{"compound": "molybdenum thermal ALD on the Mo(110) surface by alternating Mo(CH2CHCHCH2)3 and N2H4 pulses", "system": "doses: 10 Pa for 2 s then 100 Pa for 10 s, with 5 s purges", "method": "a mean-field microkinetic model on r2SCAN+rVV10//rev-vdW-DF2 (worse than guessing on published processes)", "remark": "this model missed its lab check; the precursor already loosens a ligand as it lands; the model has no sink for the precursor's carbon, so any that stays limits growth; saturation is unsure, as dense layers rebuild the surface; no growth of Mo, with solid MoN favoured; that may be false, as this functional puts deposition too far uphill; not yet steady", "net Mo growth per cycle at 100 °C [atoms/nm²]": 0.00}
{"compound": "Mo3Si thermal ALD with alternating MoI4 and Si3H8 pulses, MoI4 first, on Si-terminated Mo3Si(110)", "system": "doses: 10 Pa for 2 s then 100 Pa for 10 s, with 5 s purges", "method": "a mean-field microkinetic model on rev-vdW-DF2 (worse than guessing on published processes)", "remark": "this model missed its lab check; growth from the precursor alone may be false; some by-products' volatility is assumed; by-products leave only because the model's crowding weakens their binding; self-limited growth, off the film's composition; the amount may depend on the film's assumed reach", "net Mo growth per cycle at 200 °C [atoms/nm²]": 19, "net Si growth per cycle at 200 °C [atoms/nm²]": 38}